Simulation summary

compound; symmetry; system; method; result
TaMoC; C2/m; -; DFT-r2SCAN; "G 151 GPa; E 383 GPa"
NiP2 (nickel diphosphide); Pbca; hydrogen interstitial defect; DFT-r2SCAN; "binding energy (BE) of one additional H atom -1.08 eV; volume occupied by a single inserted H atom 5.9 Å³; change in total magnetization of the cell upon insertion of one H atom 0.00 μ_B"